{"compound": "β-Ag2Te", "space_group": "P21/c", "method": "r²SCAN", "width of the hyperbolic range of photon energy [eV]": 0.00, "chroma C*": 3, "lightness L*": 71, "redness a*": 0.00, "yellowness b*": -3, "share of sunlight that a flat surface absorbs [%]": 59}
{"compound": "LiSiF5", "space_group": "#15", "method": "r2SCAN+rVV10", "energy of formation [eV per atom]": -3.38}